Calculated properties

AlInPAs in Pmm2, no. 25, -1.5% uniaxial strain along [001]; evGW0@r²SCAN; computed bandgap: 1.75 eV
Ga5As3Se3 in Pmm2, on the lattice of Ga5P3Se3; GGA-PBEsol; computed bandgap: 0.60 eV; vs measured: unstrained Ga2.5As1.5Se1.5 (alloy, sphalerite, F-43m): band gap = 1.6 eV (conductivity and Hall vs temperature)
GaO (gallium monoxide) in Imm2, no. 44, -1% uniaxial strain along [010]; LDA; computed bandgap: 1.55 eV
Pd4W in I4/m, no. 87, on the lattice of WNi4; r²SCAN+SOC; computed bandgap: 0.00 eV
GaZn2Sc3 in P-3m1, no. 164, -1.6% biaxial strain in the (0001) plane; BLYP; computed bandgap: 0.00 eV
Mg3BN3 (magnesium boron nitride) in P6_3/mmc, no. 194; HSE; computed bandgap: 2.51 eV
Al3Ga5N6As2 in P3m1, no. 156; GGA-PBEsol; computed bandgap: 0.00 eV
Al2SiTe in I-42d, no. 122; HSE; computed bandgap: 1.61 eV
PoGa2Te4 in I4/m, no. 87; DD-RSH-CAM; computed bandgap: 1.76 eV
AlIn3N3Sb in P3m1, no. 156, on the lattice of In3AlN3As; LAK; computed bandgap: 0.00 eV
ordered Mo0.75W0.25O3 in P1, no. 1; HSE; computed bandgap: 2.84 eV
HgNO2 (mercurous nitrite) in P2_1/c, no. 14, at 6 GPa; LDA; computed bandgap: 1.32 eV